Calculated properties

transition-state theory on RPBE//r²SCAN+rVV10 run on F-terminated α-Al2O3(0001) (10.2 F/nm²), ligand transfer F* + AlCl(CH3)2 → CH3* + AlFCl(CH3), which hands CH3 to a top Al atom (originally bonded to 2 O and 2 F; already with 2 CH3 in place of as many F), surface area of 1.37 nm² per cell (remark: r2SCAN+rVV10 missed its lab check on barriers; a lower path may exist; the barrier may be largely the molecule's release from another site; the products lie above the transition state; the starting surface has a lower form) finished: common logarithm of the elementary-step rate constant in s⁻¹ at 150 °C, referenced to the adsorbed state = -27.9, common logarithm of the elementary-step rate constant in s⁻¹ at 250 °C, referenced to the adsorbed state = -20.3, common logarithm of the elementary-step rate constant in s⁻¹ at 350 °C, referenced to the adsorbed state = -15.2
r²SCAN molecular dynamics run on (0001)-oriented beta-Si3N4 with 6.0 OH plus 6.0 NH per nm² of surface, recoil ejection of H from the surface, H coordinated to 1 N of the surface and sitting 0.69 Å below the top atom, one run after a 5.403 eV kick straight out along the normal, lateral cell area 1.50 nm², 0 K finished: rise in potential energy 1.77 fs into the simulation = 1.64 eV, rise in potential energy 4.14 fs into the simulation = 3.74 eV, rise in potential energy 8.88 fs into the simulation = 4.80 eV, rise in potential energy 15.84 fs into the simulation = 4.89 eV, rise in potential energy 24.07 fs into the simulation = 4.87 eV, rise in potential energy 31.26 fs into the simulation = 4.91 eV
HSE06 run on interstitial H near the Al2O3–InP(001) interface (In-terminated InP), 0.3 Å into the InP from interface 2, the lower cation-terminated (001) face of InP against Al2O3, bonded to 1 O at charge +1, bonded to 1 O at charge -1 (remark: one site in one model; one charge is only metastable; includes a wider rearrangement of the stack; the H stays a proton, with its electrons on the stack's own atoms; this method missed its lab check; includes rebonding) finished: vertical charge transition level above the InP VBM (charge 0 → +1) = 1.11 eV, reorganisation energy released in charge state +1 after vertical charge transition from 0 = 0.50 eV, ΔQ between the relaxed geometries of charge states +1 and 0 = 5.5 amu^½ Å
collision-limit rate theory on PBE0-D3(BJ)//ωB97X-D3(BJ) run on the gas-phase protolysis WH3(O)Cl + H2 → WH4(O) + HCl (remark: the same calculation in ωB97M-V missed its lab check on rates; no saddle was found, and the real rate may be far lower) finished: upper limit to log₁₀ k at 100 °C (high-pressure limit, k in cm³ molecule⁻¹ s⁻¹) = -33.6, upper limit to log₁₀ k at 200 °C (high-pressure limit, k in cm³ molecule⁻¹ s⁻¹) = -28.1, upper limit to log₁₀ k at 300 °C (high-pressure limit, k in cm³ molecule⁻¹ s⁻¹) = -24.6, upper limit to log₁₀ k at 400 °C (high-pressure limit, k in cm³ molecule⁻¹ s⁻¹) = -22.1
ωB97M-V//ωB97X-D3(BJ) run on gas-phase conversion of MoO2I2 to MoO2(SiHCl2)I via silylation by SiH2Cl2 with release of HI finished: Eckart tunneling correction factor for the highest transition state at 100 °C = 1, Eckart tunneling correction factor for the highest transition state at 200 °C = 1, Eckart tunneling correction factor for the highest transition state at 300 °C = 1, Eckart tunneling correction factor for the highest transition state at 400 °C = 1
DD-PBE0 on r²SCAN geometries run on Rh_i in amorphous ZrO2, +3 charge state, Fermi level at the middle of the gap, averaged over supercells using the most stable site in each (remark: not checked against measurements; a learned potential made the glass) finished: solution energy with a gas-phase Rh atom as reference = -3.50 eV
r²SCAN+rVV10 run on MoF6 adsorbed on amorphous HfO2 with 6.7 F per nm², coverage 0.84 × 10¹⁴ cm⁻², molecular state (remark: one small patch, and a learned potential made the glass; the surface is metastable, as it has a lower form; a bond of the surface opens) finished: surface deformation energy = 5.10 eV, energy cost of distorting the adsorbate from its free geometry to its adsorbed geometry = 4.10 eV, E_int between the deformed adsorbate and surface = -10.92 eV, change in nonlocal dispersion energy on adsorption = -0.45 eV
r2SCAN run on S on Si's site near the interface of pseudomorphic Si0.75Ge0.25 on Si(001), distance from interface 1 into the Si: 3.4 Å (remark: one site in one model; the same calculation in HSE06 missed its lab check) finished: trap energy ET − EV for the +1/0 transition, with respect to the Si0.75Ge0.25 valence band = 0.34 eV
HSE06 run on interstitial hydrogen close to the interface of SiO2 with the (1-100) face of 4H-SiC, host a-SiO2, depth from interface 2: 1.8 Å, bonded neighbors: 1 O at q = +1, 1 O at q = -1 (remark: one site in one model; shallow levels aren't counted; involves a charge that breaks a bond of the interface's own; the H stays a proton, with its electrons on the stack's own atoms) finished: equilibrium charge state for EF = E_VBM of 4H-SiC = 1 e, stable charge state at the CBM of 4H-SiC = -1 e
RPBE//rev-vdW-DF2 run on dissociation of adsorbed Al(CH3CH(CH2)CH3)3I into adsorbed Al(CH3CH(CH2)CH3)2I and adsorbed CH3CH(CH2)CH3 on Al-terminated D0₂₃-ZrAl3(110) (remark: an adsorbate has partly split; an earlier saddle may be higher; the saddle is mainly another motion than the bond's breaking) finished: ETS − EIS, with the adsorbed reactant as initial state = 1.08 eV
HSE06 on r²SCAN geometries run on lanthanum-doped R3m InGaZnO4 with a dopant concentration of 1.4×10²¹ cm⁻³ (11.1% of the zinc sites), ordered uncharged dopants in a crystal with separate gallium and zinc layers, r2SCAN-optimized lattice of the undoped material, spin-orbit effects ignored (remark: this method missed its lab check) finished: calculated shift in bandgap energy from the undoped to the doped crystal (host-like band edges) = 0.062 eV
HSE06-D3(BJ) on r²SCAN+rVV10 geometries run on one Si atom on unsupported pristine monolayer WS2 in the 1H phase (remark: barely checked against measurements; a lower state that displaces an atom of the sheet isn't counted) finished: binding energy at the most stable site (relative to the free atom, positive if bound) = 1.46 eV
HSE06 on r²SCAN geometries run on amorphous oxide of In and Ga in the atomic ratio 2:1, O atom (bonded to 1 In and 2 Ga at 1.84 to 2.04 Å), quenched, defect-free, sample ID 6 (remark: such values missed their lab check; a learned potential made the glass) finished: ¹⁷O quadrupole coupling constant (C_Q) = 5.62 MHz
r²SCAN+rVV10 on rev-vdW-DF2 geometries run on clean W(110), ordered monolayer of the carboxylic acid C19H38O2 (R-COOH → RCOO* + ½ H2, R = octadecyl), 4.72 molecules per square nanometre, with 1 in the computational cell (remark: this kind of calculation missed its lab check; such changes were mostly too negative; a carboxylate has bent over, and binds through its carbon too) finished: WF shift vs. uncoated substrate = -1.29 eV
HSE06 run on wurtzite BeO (P6_3mc, #186), platinum interstitial (Pt(i)) (remark: a lower state may be missing; this method missed its lab check on levels) finished: emission FWHM at room temperature for electron capture in charge state +1 = 0.83 eV
PBEsol on HSE06 geometries run on zinc-blende Si0.5Ge0.5, vanadium interstitial, an ordered alloy, charge +1, spin 2, about Td symmetry, nucleus: Ge with 4 Si at 2.40 to 2.46 Å and 1 V at 2.81 Å, 2.81 Å from the atom with the most spin, mean of 6 alike (remark: the ground state is unsure; not a gapped ground state in this method; the isotropic part lacks core polarization) finished: ⁷³Ge isotropic HF parameter a = 0.48 MHz, ⁷³Ge dipolar hyperfine constant T (A∥ = a_iso + 2T) = -1.03 MHz
r²SCAN+rVV10 run on silicon dangling bond back-bonded to three silicon atoms near the interface of HfSiO4 with Si(001), 0.6 Å into the Si from interface 1, the upper (001) face of Si against HfSiO4, total charge 0, reaction: Si-H + HF → Si-F + H2 (remark: one path at one site in one model; not checked against measurements) finished: relative energy of the initial configuration (zero: neutral passivated defect alone + gaseous HF) = -0.58 eV, energy at the top of the reaction barrier, taking the isolated uncharged passivated site plus HF in vacuum as zero = 0.71 eV, final-state energy relative to the isolated neutral passivated site and gas-phase HF = -0.84 eV, E(separated products) − E(separated reactants) = -0.88 eV
HSE06 run on monoclinic ZrO2 (P21/c), Nb on Zr's site, charge -1, spin 1, about C1 symmetry finished: summed spin population Σρ(Nb) = 1.47 electrons, summed spin population Σρ(O) = 0.41 electrons, summed spin population Σρ(Zr) = 0.12 electrons
optB86b-vdW on r²SCAN geometries run on Ti2AlN (P63/mmc), Zn migration by the vacancy mechanism, on Al's site, paired with a vacancy of Al (remark: not checked against measurements) finished: binding energy of the solute–vacancy pair (positive values mean binding) = -0.04 eV
r2SCAN run on an O vacancy near the interface of amorphous La2O3 on amorphous HfO2, 5.4 Å into the amorphous HfO2 from interface 1, total charge +1, reaction: H in the O vacancy → the vacancy + H on a nearby anion (remark: one path at one site in one model; a higher saddle may be missing; not checked against measurements) finished: forward barrier height = 3.45 eV, reverse activation energy = 0.68 eV
r²SCAN+rVV10 run on polar orthorhombic (Pca21) HfO2 with Y on 12.5% of the cation sites, Ge on 6.25% of the cation sites and compensating vacancies on 3.12% of the O sites, stress-free, one quasi-random Hf26Y4Ge2O62 cell, single domain, axis 1 the long one and 3 along the polarization as counted from fluorite (remark: functionals disagree widely) finished: electronic (clamped-ion) part of the piezoelectric coefficient e33 = 0.49 C m⁻², e33^int = -1.51 C m⁻²
r²SCAN+rVV10 run on rock salt Al0.75Sc0.25N with P on 2.08% of the anion sites, relaxed lattice parameters and positions (zero stress), one Al36Sc12PN47 SQS, no configurational averaging finished: crystal volume per cation-sublattice site = 18.45 Å^3
PBEsol ΔSCF on HSE06 geometries run on SiO2/Si(111) interface, Si atom (bonded to 4 O at 1.60 to 1.63 Å; 3.7 Å from the defect's centre; 1.7 Å into the amorphous SiO2 from the interface) at interstitial H (charge 0; spin moment 1 μB; 2.0 Å into the amorphous SiO2 from the interface) in a stack (remark: atoms' shifts narrowly missed their lab check; one small model of the interface; the mean of any spin-split line; a bond of the stack has broken; the frozen core made Si's shifts 12% too large in test molecules) finished: Si 2p core-level shift (CLS) referenced to the same atom in the defect-free cell = 0.00 eV
DD-PBE0 on HSE06 geometries run on ordered Hf0.5Zr0.5O2 (Pc, #7), aluminum-tungsten pair (Al(Zr)–W(Hf)), polar orthorhombic phase, Hf and Zr in alternate (001) planes, charge +2, spin 1/2, about C1 symmetry, nucleus: O with 1 Al at 1.99 Å, 1 Zr at 2.06 Å and 1 Hf at 2.16 Å, 2.35 Å from the atom with the most spin finished: isotropic hyperfine parameter a for ¹⁷O = -36.8 MHz, axial component of the ¹⁷O hyperfine tensor, (A∥ − A_iso)/2 = -33.0 MHz, ¹⁷O quadrupole coupling constant = -2.44 MHz, Voronoi spin population of the atom = 0.199 electrons
PBE0-D3(BJ)/SMD//B3LYP-D4 with no outer waters run on aqueous conversion of [WO2(C2H4NO2)(OH)2]⁻ (distorted octahedral, singlet, ligand bound by 1 O on N and 1 carbonyl O, protonated at amide N) to [WO2(C2H3NO2)(OH)]⁻ (trigonal bipyramidal, singlet, ligand bound by 1 O on N and 1 carbonyl O), balanced by liquid water; ligand, in any protonation state: acetohydroxamate (remark: not checked against measurements) finished: standard free energy change ΔG° at 25 °C = 7.0 kJ/mol
HSE06 on r²SCAN geometries run on Se-doped GaSb (F-43m, 6.25% of Sb sites substituted, 1.1×10²¹ cm⁻³), periodically repeated neutral impurity, at the pure host's r2SCAN+rVV10 lattice constants, SOC not included (remark: this method missed its lab check; the Fermi level is uncertain; the sampled k-points may miss some valleys) finished: Fermi level with the valence band maximum set to zero = 1.359 eV, blue shift of the absorption edge = 0.570 eV
r2SCAN run on GaSb (F-43m) with Sn replacing 1.56% of the Ga atoms (2.7×10²⁰ cm⁻³), periodically repeated neutral impurity, at the pure host's r2SCAN+rVV10 lattice constants, SOC not included (remark: the same calculation in HSE06 missed its lab check; the sampled k-points may miss some valleys) finished: increase in the absorption threshold energy on adding the same number of electrons to the undoped host in jellium = 0.454 eV, optical mass of the pristine host at the same free-electron density with compensating jellium = 0.152 m0, unscreened ħω_p (undoped host, same electron count, jellium background) = 1.58 eV
HSE06 run on an O vacancy with 2 N in place of 2 O beside it near the interface of amorphous SiO2 on amorphous InGaZnO4 (model 2), 2.3 Å into the amorphous InGaZnO4 from interface 1 (remark: one site in one model; involves a charge at which two N have bonded as N2 or its anion; the defect moves or rebonds away from this site; its depth differs with its charge; this method missed its lab check) finished: isotropic In-115 hyperfine coupling constant of the atom with the largest spin density, charge state +5 = 9207.6 MHz
LAK with a full core hole on r²SCAN geometries run on amorphous oxide of In and Ga in the atomic ratio 1:1, O atom (neighbours Ga at 1.82 Å (which has 4 O), Ga at 2.08 Å (4 O), In at 2.15 Å (6 O), In at 2.27 Å (6 O); 2.36 Å from the defect) at an O vacancy (charge 0; the missing O was bonded to 1 In and 2 Ga; nearest metals In at 1.5 Å, Ga at 1.8 Å, Ga at 2.5 Å, Ga at 3.0 Å and Ga at 3.6 Å), broadened by 1 eV, energy scale aligned to the experimental peak of ZnO (remark: such values missed their lab check; a learned potential made the glass) finished: O K-edge absorption onset at a cross section of 0.25 Mb = 531.88 eV, absorption-weighted mean photon energy ⟨E⟩ at the O K edge from 528 to 548 eV = 538.70 eV, photon energy of the 1st of 4 absorption maxima at the oxygen K edge = 533.9 eV, O K-edge NEXAFS peak energy (2nd peak out of 4) = 538.5 eV, oxygen K-edge NEXAFS peak position (3rd peak out of 4) = 541.7 eV, oxygen K-edge absorption peak energy (4th of 4 peaks) = 546.5 eV
rev-vdW-DF2 run on the reaction 5 Ni2Al3(s) + Ni(iPr-dad)2(g) → 11 NiAl(s) + 4 AlN(s) + 8 C(s) + 8 CH4(g), iPr-dad: 1,4-diisopropyl-1,4-diazabutadiene (remark: this method missed its lab check, putting depositions too far uphill) finished: E_elec(products) − E_elec(reactants) = -15.77 eV, Gibbs reaction energy at 200 °C, all gases at 1 bar each = -20.77 eV, Gibbs reaction energy at 300 °C, all gases at 1 bar each = -21.67 eV, Gibbs reaction energy at 400 °C, all gases at 1 bar each = -22.53 eV
PBEsol ΔSCF on r²SCAN+rVV10 geometries run on distorted cubic TaN(100) without adsorbates, Mo atom (in ClMoO2; bonded to 2 O and Cl, and to N and Ta of the surface) of the adsorbed product of the step MoO2Cl2 → MoO2Cl* + Cl*, 0.65 nm⁻² coverage (remark: not checked against measurements; the thin slab distorts; the surface is metastable, as it has a lower form; the program warned about the relaxation's electronic state; the slab is probably too thin, so it may be 0.4 eV off; the product may have lower forms; less sure for a transition metal in a compound) finished: Mo 3d5/2 CLS (reference: Mo bonded to 2 O and 2 Cl in MoO2Cl2 gas, adsorbate-free surface WF added) = -7.15 eV
PBEsol run on wurtzite Zn0.67Mg0.33O with Si on 2.08% of the cation sites and compensating vacancies on 2.08% of the cation sites, stress-free, one quasi-random Zn30Mg16SiO48 cell, single domain (remark: not checked against measurements) finished: e33 = 1.41 C m⁻², e31 = -0.62 C m⁻², e15 = -0.45 C m⁻², effective piezoelectric stress coefficient e31,f of a clamped film = -1.37 C m⁻²